r2SCAN+rVV10 run on Mg₂Rh (I4/mmm, #139) finished: degree of current spin polarization (negative when minority-spin dominated) = 0.0 %, rms group velocity of electrons at the Fermi energy = 8.20 10⁵ m/s, minimum plasma frequency over all directions = 5.09 eV, resistivity scaling figure of merit ρ0 × λ = 13.1 10⁻¹⁶ Ω m², minimum ρλ over the transport axes = 10.5 10⁻¹⁶ Ω m², resistivity scaling figure of merit ρ0 × λ (worst axis) = 15.0 10⁻¹⁶ Ω m²
r2SCAN+rVV10 run on LuRuC (P42/mmc) finished: degree of current spin polarization (negative when minority-spin dominated) = 2 %, rms group velocity of electrons at the Fermi energy = 5.49 10⁵ m/s, minimum plasma frequency over all directions = 3.46 eV, resistivity scaling figure of merit ρ0 × λ = 12.2 10⁻¹⁶ Ω m², minimum ρλ over the transport axes = 9.9 10⁻¹⁶ Ω m², resistivity scaling figure of merit ρ0 × λ (worst axis) = 22.8 10⁻¹⁶ Ω m²